Computed values

Compound & Space group & Method & Remark & Theoretical density [g/cm^3] & experiment \\
\hline
La2GeRuO8 & C2 & r2SCAN & - & 5.99 & - \\
AgPt$_2$F$_{11}$ & I4/mcm & r2SCAN & - & 5.76 & - \\
HgSnBi$_2$ & I$\bar{4}$2d & r²SCAN+rVV10 & - & 8.11 & - \\
lacunar spinel GaTa$_4$Se$_8$ & - & r2SCAN & - & 8.32 & - \\
ZrTe$_2$S$_6$ & C2/m & r²SCAN+rVV10 & - & 4.06 & - \\
PbO & Cmcm & r²SCAN+rVV10 & elastically unstable & 9.70 & PbO (phase not stated): density = 9.53 g/cm³ \\
VCo$_3$Al$_2$ & P4/mmm & r2SCAN & - & 6.65 & - \\
La$_2$TiP$_2$N$_6$ & R$\bar{3}$m & r2SCAN & - & 5.62 & - \\
BaPd$_3$F$_9$ & C222$_1$ & r2SCAN & - & 5.04 & - \\
CeCd$_3$ & Fm$\bar{3}$m & r2SCAN & - & 8.15 & - \\
TiW & Fd-3m & r2SCAN & - & 11.9 & - \\
Pd4CuZn3 & I4/mmm & r2SCAN & elastically unstable & 10.4 & - \\
BaCe2FeS5 & I4/mcm & r2SCAN & - & 4.94 & - \\
Ba$_{13}$Bi$_{11}$O$_{36}$ & P$\bar{1}$ & r2SCAN & - & 7.71 & - \\
CeScGe & I4/mmm & r2SCAN & - & 5.67 & - \\
CoFeLaGe2 & I-4m2, no. 119 & r2SCAN & - & 7.40 & - \\